Calculated properties

When Sr3In3N in Cmcm is calculated with r2SCAN+rVV10, the spin polarisation of the current, negative for the minority spin is 0.0 %, the root-mean-square Fermi velocity is 7.41 10⁵ m/s, the lowest plasma frequency of any direction is 0.27 eV, the resistivity times mean free path is 28.1 10⁻¹⁶ Ω m², the resistivity times mean free path, along the best axis is 13.4 10⁻¹⁶ Ω m² and the highest plasma frequency of any direction is 5.73 eV.
When RbW4S8 in P-6m2 is calculated with r2SCAN+rVV10, the spin polarisation of the current, negative for the minority spin is 0.0 %, the root-mean-square Fermi velocity is 3.42 10⁵ m/s, the lowest plasma frequency of any direction is 0.66 eV, the resistivity times mean free path is 50.1 10⁻¹⁶ Ω m², the resistivity times mean free path, along the best axis is 35.1 10⁻¹⁶ Ω m² and the resistivity times mean free path, along the worst axis is 338.1 10⁻¹⁶ Ω m².
When Rh2FeGe in I4/mmm is calculated with r2SCAN meta-GGA, the spin polarisation of the current, negative for the minority spin is 63 %, the lowest plasma frequency of any direction is 4.33 eV, the highest plasma frequency of any direction is 6.65 eV, the resistivity times mean free path is 14.8 10⁻¹⁶ Ω m², the resistivity times mean free path, along the best axis is 9.2 10⁻¹⁶ Ω m² and the resistivity times mean free path, along the worst axis is 21.4 10⁻¹⁶ Ω m².
When NbW2Te3 in P2_1/m is calculated with r2SCAN+rVV10, the spin polarisation of the current, negative for the minority spin is 0.0 %, the root-mean-square Fermi velocity is 2.76 10⁵ m/s, the lowest plasma frequency of any direction is 1.20 eV, the resistivity times mean free path is 48.4 10⁻¹⁶ Ω m², the resistivity times mean free path, along the best axis is 24.6 10⁻¹⁶ Ω m² and the resistivity times mean free path, along the worst axis is 98.9 10⁻¹⁶ Ω m².
We ran r2SCAN meta-GGA on ThZrCo2Ge4 in Immm and found that its spin polarisation of the current, negative for the minority spin is 0.0 %, its lowest plasma frequency of any direction is 2.10 eV, its highest plasma frequency of any direction is 3.15 eV, its resistivity times mean free path is 24.3 10⁻¹⁶ Ω m², its resistivity times mean free path, along the best axis is 19.1 10⁻¹⁶ Ω m² and its resistivity times mean free path, along the worst axis is 33.8 10⁻¹⁶ Ω m².
When ThPdAg in I4/mmm is calculated with GGA-PBE, the spin polarisation of the current, negative for the minority spin is 0.0 %.
We ran r2SCAN meta-GGA on CrB-type calcium monosilicide in Cmcm and found that its spin polarisation of the current, negative for the minority spin is 0.0 %.
When Ti2CN in I4_1/amd is calculated with r2SCAN meta-GGA, the spin polarisation of the current, negative for the minority spin is 0.0 %.